crystal, symmetry, case, experimental value, method, remark, result
ThSb2, #129, +0.75% (110) biaxial strain, "unstrained ThSb2 (tetragonal, P4/nmm): a = 4.344, c = 9.154 Å", GGA-PBEsol, -, a 4.374 angstrom; unit-cell edge length c 9.066 angstrom; ρ 9.106 g/cc; mean distance to the closest neighbouring atom 3.142 angstrom; shortest bond length from Sb to its first coordination sphere 3.075 angstrom; longest center-to-vertex distance in the Sb coordination polyhedron 3.330 angstrom
NbP, #225, -, -, PW91, -, mean atomic volume 16.5 Å³/atom
CrVCN, #123, -, -, GGA-PBEsol, -, elastic stiffness constant C12 258.0 GPa; elastic stiffness constant C13 138.7 GPa; elastic stiffness constant C33 638.7 GPa; elastic stiffness constant C44 136.9 GPa; max. atomic spin moment ms 1.011 Bohr magnetons; νH 0.262
TaTi3Si2Ge2, #47, -, -, DFT-LDA, doubtful: it includes the strain energy of another functional's geometry, ΔEf -0.46 eV atom⁻¹
ordered ZnS0.4Se0.4Te0.2, #119, +2% axial strain in the [001] direction, -, GGA-PBEsol, without LO-TO splitting, ω_max(Γ) 303 cm-1
Ba3Zn2As4, #12, -, -, PET-OMat-S (machine-learned potential), -, ΔEf -0.85 eV atom⁻¹
LiScO2, P63/mmc, -, -, GGA-PBE, -, ΔEf -2.85 eV atom⁻¹
PtCu3, P4/mmm, on the lattice of CoCu3, "unstrained PtCu3 (disordered fcc (A1), Fm-3m): band gap = 0 eV (metallic, no gap)", GGA-PBE, -, computed band gap 0.00 eV
Mg2ZrSiO6, #146, -, -, GGA-PBE, doubtful, reciprocal of the direction-averaged inverse hole effective mass 2.575 m₀
CsTaS3, P63mc, +2% biaxial strain in the (0001) plane, -, rev-vdW-DF2, -, computed minimum direct energy gap 0.508 eV
YFe2, #194, +2.25% (0001) biaxial strain, -, SevenNet-l3i5 (machine-learned potential), -, mean atomic volume 16.7 Å³/atom
ordered Ba0.5Sr0.5Hf0.5Ti0.5O3, #47, -0.75% axial strain in the [001] direction, -, GGA-PBE, -, reciprocal of the direction-averaged inverse hole effective mass 1.315 m₀; total energy per atom referenced to zero strain 0.679 meV per atom; uniaxial normal stress (compression negative) -1.933 GPa
Nb6GaPb, Pm-3, -, -, revPBE, doubtful: it includes the strain energy of another functional's geometry, ΔEf 0.01 eV atom⁻¹
ordered In0.5Ga0.375Al0.125N, #156, -0.5% (11-20) biaxial strain, -, GFN1-xTB (tight binding), -, mean atomic volume 14.9 Å³/atom
BaCoWSnO6, #216, -, -, GGA-PBEsol, -, ΔEf -1.90 eV atom⁻¹
ordered Ga0.5In0.5N, #12, -, -, GGA-PBEsol, -, ρ 7.814 g/cc; mean distance to the closest neighbouring atom 2.089 angstrom; a 16.48 angstrom; b 3.155 angstrom; unit-cell edge length c 5.517 angstrom; interaxial angle β in the conventional cell 109.1 °
rock-salt YBi, Fm-3m, -, -, GGA-PBE, -, elastic stiffness constant C44 20.36 GPa
ordered Zr0.5Hf0.5N, #123, -, -, GGA-PBE, -, mean atomic volume 11.9 Å³/atom
wurtzite CdTe, -, -, "CdTe (zinc blende, F-43m): Debye temperature = 163 K (from elastic constants)", GGA-PBEsol, -, θD from elastic constants 158.8 K
In5SbSe9, -, "two-dimensional crystal, constrained to the Bi5SbSe9 lattice", -, LAK, -, computed minimum direct energy gap 1.554 eV
ZrMoN2, P-3m1, -, -, SevenNet-l3i5 (machine-learned potential), -, arithmetic mean of the Voigt and Reuss shear moduli 87.48 GPa; isotropic Young's modulus in the Voigt–Reuss–Hill (VRH) scheme 241.3 GPa; elastic stiffness constant C11 411.2 GPa; elastic stiffness constant C12 239.7 GPa; elastic stiffness constant C13 320.6 GPa; elastic stiffness constant C33 496.7 GPa
WGeSi, #107, -, -, GGA-PBEsol, -, mean atomic volume 14.1 Å³/atom
CrTiWN3, #156, -, -, PET-OMat-S (machine-learned potential), -, ΔEf -0.71 eV atom⁻¹
WCrSi4, #65, -0.8% (001) biaxial strain, -, BLYP, -, "near-Fermi-level density of states (DOS, window half-width ≈ 0.2 eV) 0.091 states/eV per atom"